DFT results

Compound & Symmetry & Case & Functional & Defect formation energy [eV] & experiment \\
\hline
hexagonal Li2O2 & P63/mmc & neutral Li vacancy, site 2c at 1/3 2/3 0.25, Li-rich & r2SCAN & 3.79 & - \\
GeAsSe & Pnna, No. 52 & neutral V$_{\mathrm{Se}}$, Se-rich & r²SCAN+rVV10 & 1.66 & - \\
FeCo$_{2}$B & Pnma, No. 62 & neutral V$_{\mathrm{B}}$, B-rich & r2SCAN & 1.02 & - \\
Bi$_{2}$RuO$_{6}$ & C2/m, No. 12 & neutral V$_{\mathrm{Bi}}$, site 4i at 0.18 0 0.61, Bi-rich & r2SCAN & 4.92 & - \\
Ba$_{2}$Zn$_{2}$As$_{2}$O & P6$_{3}$/mmc, No. 194 & neutral V$_{\mathrm{Ba}}$, site 2a at 0 0 0, Ba-rich & r2SCAN & 5.05 & - \\
bcc Hf & - & neutral V$_{\mathrm{Hf}}$, Hf-rich & r2SCAN & -1.33 & Hf (α (hcp), P63/mmc): vacancy formation energy 2.45 eV \\
Li$_{4}$TaNb$_{3}$O$_{12}$ & R3, No. 146 & neutral V$_{\mathrm{Li}}$, site 3a at 0 0 0.25, Li-rich & r2SCAN & 5.56 & - \\
spinel ZnAl$_{2}$S$_{4}$ & - & neutral V$_{\mathrm{Zn}}$, Zn-rich & r2SCAN & 4.53 & - \\
Al$_{2}$SiS & I$\bar{4}$2d, No. 122 & neutral V$_{\mathrm{Si}}$, Si-rich & r2SCAN & 2.21 & - \\
gamma-Nb4N3 & I4/mmm & neutral Nb vacancy, site 4e at 0 0 0.26, Nb-rich & r2SCAN & 1.71 & - \\
Ca$_{2}$RuIrO$_{6}$ & C2/m, No. 12 & neutral V$_{\mathrm{Ca}}$, Ca-rich & r2SCAN & 6.45 & - \\
LaPrMgPb & F$\bar{4}$3m, No. 216 & neutral V$_{\mathrm{La}}$, La-rich & r2SCAN & 1.21 & - \\
NiPtF$_{6}$ & R$\bar{3}$, No. 148 & neutral V$_{\mathrm{Ni}}$, Ni-rich & r²SCAN+U & 6.65 & - \\
MgCdSi$_{2}$P$_{4}$ & I$\bar{4}$, No. 82 & neutral V$_{\mathrm{P}}$, P-rich & r2SCAN & 3.15 & - \\
ThCr2Si2-type SrPd$_{2}$Sb$_{2}$ & - & neutral V$_{\mathrm{Pd}}$, Pd-rich & r2SCAN & 0.83 & - \\
FeCoAl$_{12}$ & Amm2, No. 38 & neutral V$_{\mathrm{Al}}$, site 4c at 0.35 0 0.39, Al-rich & r2SCAN & 0.08 & - \\